First-principles data

In experiments on CdSnO3 (perovskite structure, Pnma), the longitudinal speed of sound is 6.33 km/s (polycrystal) and the transverse speed of sound is 3.38 km/s (polycrystal). Calculations on CdSnO$_3$ (cadmium metastannate) in #161 with MACE-MPA-0 (machine-learned potential) yield an elastic modulus C$_{44}$ of 66.46 GPa, a ν$_{VRH}$ of 0.302, a polycrystalline longitudinal sound velocity of 5.722 km/s, a transverse sound velocity v$_t$ of the polycrystalline aggregate of 3.045 km/s and a Debye temperature (elastic) of 432.6 K.
With PET-MAD-S 1.6 (machine-learned potential), we obtain for SrAgCu in I-4m2 an elastic modulus C$_{44}$ of 17.83 GPa, a ν$_{VRH}$ of 0.337, a polycrystalline longitudinal sound velocity of 3.518 km/s, a transverse sound velocity v$_t$ of the polycrystalline aggregate of 1.742 km/s and a Debye temperature (elastic) of 200.4 K.
With PBEsol, we obtain for MgHg3SeTe3 in R3m an elastic modulus C$_{44}$ of 10.76 GPa, a ν$_{VRH}$ of 0.363, a polycrystalline longitudinal sound velocity of 2.917 km/s, a transverse sound velocity v$_t$ of the polycrystalline aggregate of 1.354 km/s and a Debye temperature (elastic) of 141.9 K.
Calculations on K$_3$Cl$_2$I in #164 with MACE-MPA-0+D3(BJ) (machine-learned potential) yield an elastic modulus C$_{44}$ of 12.54 GPa, a ν$_{VRH}$ of 0.292, a polycrystalline longitudinal sound velocity of 3.346 km/s, a transverse sound velocity v$_t$ of the polycrystalline aggregate of 1.814 km/s and a Debye temperature (elastic) of 185.0 K.
With Stillinger-Weber (force field), we obtain for Zn$_2$SeTe in #121 an elastic modulus C$_{44}$ of 34.65 GPa, a highest Γ-point phonon frequency of the simulation cell of 317.6 1/cm, a ν$_{VRH}$ of 0.316, a polycrystalline longitudinal sound velocity of 4.524 km/s, a transverse sound velocity v$_t$ of the polycrystalline aggregate of 2.348 km/s and a Debye temperature (elastic) of 265.6 K.
With EAM (force field), we obtain for WCo$_3$Al$_2$ in #123 (remark: doubtful: it relaxed to a cell whose proportions differ from the given one's by over 8%) an elastic modulus C$_{44}$ of 77.28 GPa, a ν$_{VRH}$ of 0.354, a polycrystalline longitudinal sound velocity of 4.596 km/s, a transverse sound velocity v$_t$ of the polycrystalline aggregate of 2.183 km/s and a Debye temperature (elastic) of 303.8 K.
Calculations on SrPd2P4 in I4/mmm with PET-OMAD-S (machine-learned potential) yield an elastic modulus C$_{44}$ of 33.12 GPa, a ν$_{VRH}$ of 0.325, a polycrystalline longitudinal sound velocity of 5.443 km/s, a transverse sound velocity v$_t$ of the polycrystalline aggregate of 2.772 km/s and a Debye temperature (elastic) of 346.5 K.
With PET-MAD-S 1.6 (machine-learned potential), we obtain for Nb8Rh in I4/mmm an elastic modulus C$_{44}$ of 28.91 GPa, a ν$_{VRH}$ of 0.372, a polycrystalline longitudinal sound velocity of 4.590 km/s, a transverse sound velocity v$_t$ of the polycrystalline aggregate of 2.071 km/s and a Debye temperature (elastic) of 267.3 K.